Calculated properties

compound  space group  system  functional  remark  result  experiment
triclinic ordered RhClI1.5Br0.5  P1, triclinic  -  rVV10  doubtful  direction-averaged hole mass mh (harmonic mean) 2.796 m_0  -
Y2Si3  Fdd2  -  vdW-DF-cx  -  mean density of states in a window of roughly ±0.2 eV centred on EF 0.412 states/eV per atom  -
GeSi4C5  I-4  -  LDA  -  direction-averaged hole mass mh (harmonic mean) 0.477 m_0  -
trigonal Y3As2Bi  P-3m1, trigonal  -0.8% biaxial strain parallel to (0001)  OFR2  -  volume per atom 25.7 Å³ per atom  -
SrHfO3  Cmcm  +1% biaxial strain in the (001) plane  r2SCAN  -  unit-cell edge length a 8.212 Å; cell parameter along the b axis 8.309 Å; c-axis length 8.122 Å; ρ_calc 7.530 g/cm3; average nearest-neighbor distance ⟨dNN⟩ 2.191 Å; smallest first-neighbour distance of strontium 2.549 Å  unstrained SrHfO3 (perovskite): density 7.74 g/cm³ (from unit-cell volume)
orthorhombic KCuTe (potassium copper telluride)  Cmcm, orthorhombic  -  N12  doubtful: it includes the strain energy of another functional's geometry  formation enthalpy -0.43 eV/atom  -
tetragonal Cs2NaTaTe4 (cesium sodium tantalum telluride)  I-42m, tetragonal  -  PBEsol  doubtful  average electronic part of the relative permittivity 5.588; mean long-wavelength refractive index 2.364  -
cubic ScIr2Ga intermetallic  Fm-3m, cubic  -  HSE06  -  lowest zone-center optical phonon frequency (negative if imaginary) 163.1 1/cm  -
orthorhombic ordered KNa0.5Li0.5S0.5Se0.5  Pmm2, orthorhombic  -  PET-MAD-S 1.6+D3(BJ) (machine-learned potential)  -  volume per atom 24.5 Å³ per atom  -
NaGaSiO4  I-4  -  MS1  -  formation enthalpy -2.38 eV/atom  -
tetragonal ordered GaAs0.8Sb0.2  I-4m2, tetragonal  -  PBEsol  -  stiffness matrix element C44 49.73 GPa; Hill-averaged Poisson ratio 0.246; Vickers hardness (empirical model) 6.010 GPa; polycrystalline P-wave velocity 4.687 km s⁻¹; S-wave velocity of the polycrystalline material 2.722 km s⁻¹; θD^el 312.6 K  -
tetragonal BaO2  -  +1.5% uniaxial deformation along [001]  PBEsol  -  calculated bandgap 2.12 eV  -